tetragonal CoNi2Cu(1 1 0) surface (P4/mmm), 3.5 Å thick layer | PBEsol+DMFT | largest screened d-shell local moment in the paramagnetic phase 1.593 μB | maximum short-time (τ = 0) d-shell moment 1.850 μB
tetragonal ordered Pt2Ge0.5Si0.5 (P4/mmm), point defect v_Si^0, 24-site supercell | HSE06 | electronic density of states near the Fermi level (within about 0.4 eV) 0.278 states/eV per atom
orthorhombic Cu2OCl2 (Fddd), point defect S_Cl, x_S = 12.5% | vdW-DF3-opt1 | electronic density of states near the Fermi level (within about 0.4 eV) 0.614 states/eV per atom
TlAu3O6 (C2/m), sheet, 2 layers | r2SCAN+D3(BJ) | cleaving energy 0.56 J/m²
MnNi14As (P4/mmm), neutral O interstitial, 32-atom cell | PBEsol | electronic density of states near the Fermi level (within about 0.4 eV) 1.421 states/eV per atom | near-EF spin polarization -29.94 % | total spin moment ms of the cell 18.04 μB | largest atomic spin magnetic moment 3.117 μB
Pt2CuZn (R-3m), (11-20) surface, 4.1 Å film | r2SCAN+SOC (remark: doubtful: it includes the strain energy of another functional's geometry) | γ_surf 1.84 J/m²
tetragonal Mg8Bi(1 0 0) surface (I4/mmm), 4.9 Å thick layer | r2SCAN+SOC | work function φ 3.54 eV
tetragonal Ti3Ru4Al(1 0 0) surface (I4/mmm), 8.6 Å thick layer | HSE06 | work function φ 4.50 eV
monoclinic TaNbMoAl9 (Cm) | HSE06 | electronic density of states near the Fermi level (within about 0.4 eV) 0.118 states/eV per atom | near-EF spin polarization 12.14 % | largest atomic spin magnetic moment 0.561 μB
La2Y4Sn3O2 (I4/mmm) | MACE-MPA-0 (machine-learned potential) | cell volume per atom 25.9 Å³ per atom
Hf3Zr2S9Te, sheet | HSE06 | calculated width of the largest electronic gap close to EF 0.804 eV | calculated HOMO-LUMO energy gap ΔEHL 0.804 eV
orthorhombic Mg8Ru4AlIn3 (Imm2) | PET-OMat-S (machine-learned potential) | cell volume per atom 19.2 Å³ per atom
triclinic Ba2Ag2HfS5 (P-1) | PET-OMat-S+D3(BJ) (machine-learned potential) | cell volume per atom 23.3 Å³ per atom
orthorhombic Ta2Au(0 1 0) surface (Fmmm), 10.6 Å thick layer | HSEsol (remark: doubtful: it includes the strain energy of another functional's geometry) | γ_surf 2.55 J/m²
In3Se4 (R-3m), P substituting for Se (3-fold site), 1 in 16 | PET-MAD-S 1.6 (machine-learned potential) (remark: doubtful: it includes the strain energy of another functional's geometry) | substitution energy E_sub 1.35 eV
tetragonal Mg3SnSe4(1 0 0) surface (I-42m), 6.1 Å thick layer | HSE06 | calculated E_gap 1.78 eV
orthorhombic Nb2WVS8 (Pmm2), point defect Va_S^0 (site 3 of 4), 24-site supercell | r2SCAN+D3(BJ) | electronic density of states near the Fermi level (within about 0.4 eV) 0.506 states/eV per atom
cubic WAl12 (Im-3) | r2SCAN | electronic density of states near the Fermi level (within about 0.4 eV) 0.310 states/eV per atom
BaPtGa3 (C2/c), Li substituting for Ga (5-fold site), 1 in 18 | r2SCAN | lattice parameter a 6.479 Å | lattice parameter b 10.66 Å | lattice parameter c 6.302 Å | doped-site bond distance d_avg, averaged over the 5 nearest neighbours 2.799 Å | volume change per atom 0.541 %
cubic TaCoCuAl(1 1 0) surface (F-43m), 4.2 Å thick layer | PBEsol | γ_surf 2.25 J/m²
rhombohedral MnGa4 (R-3m), substitutional vanadium impurity at the gallium site, 1-in-24 replacement | PBEsol | lattice parameter a 7.795 Å | lattice parameter c 4.776 Å | doped-site bond distance d_avg, averaged over the 2 nearest neighbours 2.432 Å | volume change per atom -0.310 %
TeSe2, sheet | AM05 | ionization potential (IP) 5.68 eV
Mg2Y2Cu (Ibam), (100) surface, 12.7 Å film | HSE06 | electronic density of states near the Fermi level (within about 0.2 eV) 0.722 states/eV per atom
Ca2PtAu (Fm-3m), Zr substituting for Ca, 1 in 16 | vdW-DF-cx | electronic density of states near the Fermi level (within about 0.4 eV) 0.478 states/eV per atom